Q: What does scalar-relativistic LDA give for an isolated Ga⁰–Ba⁰ atom pair (lowest-energy electronic solution found, head-on encounter, energy as E$_{CM}$) (remark: not checked against measurements)?
A: The distance of closest approach (at 1 eV) is 2.211 Å, the distance of closest approach (at 3 eV) is 2.026 Å, the distance of closest approach (at 10 eV) is 1.749 Å, the distance of closest approach (at 30 eV) is 1.465 Å, the distance of closest approach (at 100 eV) is 1.151 Å and the distance of closest approach (at 300 eV) is 0.896 Å.

Task: estimate the scalar-relativistic ωB97M-V result for an isolated Sn⁰–Ta⁰ atom pair (lowest-energy electronic solution found, head-on encounter, energy as E$_{CM}$) (remark: not checked against measurements).
Answer: distance of closest approach (at 300 eV) 0.983 Å, distance of closest approach (at 1000 eV) 0.738 Å and distance of closest approach (at 3000 eV) 0.543 Å

Task: estimate the scalar-relativistic ωB97M-V result for an isolated Ar⁰–Y⁰ atom pair (lowest-energy electronic solution found, head-on encounter, energy as E$_{CM}$) (remark: not checked against measurements).
Answer: distance of closest approach (at 1 eV) 2.396 Å, distance of closest approach (at 3 eV) 2.078 Å, distance of closest approach (at 10 eV) 1.737 Å, distance of closest approach (at 30 eV) 1.422 Å, distance of closest approach (at 100 eV) 1.084 Å and distance of closest approach (at 300 eV) 0.810 Å

Task: estimate the scalar-relativistic PBE0 result for an isolated Ga⁰–W⁰ atom pair (lowest-energy electronic solution found, head-on encounter, energy as E$_{CM}$) (remark: not checked against measurements; lacks spin-orbit coupling, which matters here).
Answer: distance of closest approach (at 1 eV) 1.970 Å, distance of closest approach (at 3 eV) 1.852 Å, distance of closest approach (at 10 eV) 1.632 Å, distance of closest approach (at 30 eV) 1.388 Å and distance of closest approach (at 100 eV) 1.117 Å